| crystal | space group | case | functional | remark | CBM effective mass [mₑ] |
|---|---|---|---|---|---|
| CsRbZrCl₆ | F-43m, #216 | +1.6% uniaxial strain along [110], other dimensions held | PBE | doubtful | 2.55 |